Computed values

Compound, Symmetry, Case, Functional, Electronic density of states near the Fermi level (within about 0.2 eV) [states/eV per atom], ⟨vF⟩ [10⁵ m/s], E_strained − E_unstrained [meV per atom], Uniaxial normal stress (compression negative) [GPa]
rhombohedral ZrTiCN, "R3m, rhombohedral", "-2.4% uniaxial strain along [1-100], other dimensions held", r²SCAN, 0.287, 6.910, 10.59, -12.68